At the DFT (r2SCAN) level, MgAgAs-type TiPtGe (remark: signs depend on the cell's orientation) shows a 41 component of the linear electro-optic tensor r of -0.48 pm/V.

According to DFT (r2SCAN), Ga2 S4 Zn1 (P-42m) (remark: signs depend on the cell's orientation) has a 41 component of the linear electro-optic tensor r of -2.01 pm/V and a 63 component of the linear electro-optic tensor r of -1.92 pm/V.

At the r2SCAN and r2SCAN+rVV10 level, As1 Ba4 Bi1 O1 (I4mm) (remark: signs depend on the cell's orientation) shows a 33 component of the linear electro-optic tensor r of -5.23 pm/V, a 51 component of the linear electro-optic tensor r of 4.16 pm/V and a 13 component of the linear electro-optic tensor r of 3.33 pm/V.

At the DFT (r2SCAN) level, stillwellite-type BaBAsO5 (remark: signs depend on the cell's orientation) shows a 41 component of the linear electro-optic tensor r of -0.62 pm/V and a 11 component of the linear electro-optic tensor r of 0.37 pm/V.

At the DFT (r2SCAN) level, SrBPO5 (P3121) (remark: signs depend on the cell's orientation) shows a 41 component of the linear electro-optic tensor r of -0.28 pm/V and a 11 component of the linear electro-optic tensor r of 0.13 pm/V.

According to DFT (r2SCAN), Al1 La3 Mg1 O8 Sr1 (Amm2) (remark: signs depend on the cell's orientation) has a 42 component of the linear electro-optic tensor r of 3.78 pm/V, a 33 component of the linear electro-optic tensor r of -2.79 pm/V, a 23 component of the linear electro-optic tensor r of 2.78 pm/V, a 13 component of the linear electro-optic tensor r of 1.77 pm/V and a 51 component of the linear electro-optic tensor r of 0.15 pm/V.

According to DFT (r2SCAN), Ba1 Ge1 O6 Te1 (P-6c2) (remark: signs depend on the cell's orientation) has a 22 component of the linear electro-optic tensor r of 0.84 pm/V.

At the DFT (r2SCAN) level, half-Heusler HfCoBi (remark: signs depend on the cell's orientation) shows a 41 component of the linear electro-optic tensor r of 0.44 pm/V.